Simulation summary

We ran ωB97M-V//ωB97X-D3(BJ) on the abstraction reaction Co(TMEDA)Cl₂ + CH₃ -> Co(CH₃N(CH₂)CH₂CH₂N(CH₃)CH₃)Cl₂ + CH₄ (gas phase) (tmeda: tetramethylethylenediamine) (remark: spin-contaminated) and found that its Eckart tunnelling correction κ for the highest-energy TS at 100 °C is 14, its Eckart tunnelling correction κ for the highest-energy TS at 200 °C is 4.5, its Eckart tunnelling correction κ for the highest-energy TS at 300 °C is 2.7 and its Eckart tunnelling correction κ for the highest-energy TS at 400 °C is 2.
When the oxidative addition RhCl₃(g) + HBr(g) → RhHBrCl₃(g) is calculated with ωB97M-V//ωB97X-D3(BJ), the Eckart tunnelling correction κ (triplet path, highest transition state, 100 °C) is 1.3, the Eckart tunnelling correction κ (triplet path, highest transition state, 200 °C) is 1.2, the Eckart tunnelling correction κ (triplet path, highest transition state, 300 °C) is 1.1 and the Eckart tunnelling correction κ (triplet path, highest transition state, 400 °C) is 1.1.
We ran ωB97M-V//ωB97X-D3(BJ) on the gas-phase abstraction Rh(EtCp)(cod) + OH → Rh(cyclo[CH2CH2CHCHCH2CHCHCH])(EtCp) + H2O (cod: 1,5-cyclooctadiene) and found that its Eckart tunnelling correction κ for the highest-energy TS at 100 °C is 1, its Eckart tunnelling correction κ for the highest-energy TS at 200 °C is 1, its Eckart tunnelling correction κ for the highest-energy TS at 300 °C is 1 and its Eckart tunnelling correction κ for the highest-energy TS at 400 °C is 1.
We ran ωB97M-V//ωB97X-D3(BJ) on gas-phase ligand exchange between TaHBr₄ and SiH₄ to form TaH₂Br₃ and SiH₃Br and found that its Eckart tunnelling correction κ for the highest-energy TS at 100 °C is 1, its Eckart tunnelling correction κ for the highest-energy TS at 200 °C is 1, its Eckart tunnelling correction κ for the highest-energy TS at 300 °C is 1 and its Eckart tunnelling correction κ for the highest-energy TS at 400 °C is 1.